{"formula": "monoclinic TaMoRuCo2Rh3", "sg": "Pm", "xc": "HSE06", "atomic volume [Å^3/atom]": 13.2}
{"formula": "Zr2TiPt2NiGe3", "sg": "Imm2", "xc": "MACE-MPA-0 (machine-learned potential)", "atomic volume [Å^3/atom]": 18.4}
{"formula": "SrAuBiSe3", "sg": "P21/m", "xc": "r²SCAN", "atomic volume [Å^3/atom]": 26.6}
{"formula": "orthorhombic MgZnHg2STe3", "sg": "Amm2", "xc": "GGA-PBEsol", "atomic volume [Å^3/atom]": 30.0}